Task: estimate the r2SCAN+rVV10 shifted to the HSE06 gap result for tetragonal AuI₅Rb₂ (I4mm).
Answer: n at 589 nm 1.07

Task: estimate the r2SCAN meta-GGA result for the 197Au Mössbauer parameters of tetragonal AuCaGe₂Zn (I-4m2).
Answer: quadrupole splitting (QS) at the Au site -1.01 mm/s, zz component of the Au electric-field-gradient tensor in its principal axis system -9.53 ×10²¹ V/m² and Au quadrupolar asymmetry parameter η_Q 0.00

Task: estimate the r2SCAN+rVV10 result for Cmcm TlI(010) on Pn-3m SiC2N4(111).
Answer: work of separation per unit area 0.08 J m⁻²

Task: estimate the HSE06 with spin–orbit coupling result for hole transport in tetragonal F₅H₄K (I4₁/a) (remark: The holes are so heavy that they may hop rather than move in bands, which the calculation assumes).
Answer: thermoelectric power (TEP) at 600 K with doping of 1e+18 per cubic centimetre 962 uV/K, thermoelectric power (TEP) at 600 K with doping of 1e+19 per cubic centimetre 764 uV/K, thermoelectric power (TEP) at 600 K with doping of 1e+20 per cubic centimetre 565 uV/K and thermoelectric power (TEP) at 600 K with doping of 1e+21 per cubic centimetre 367 uV/K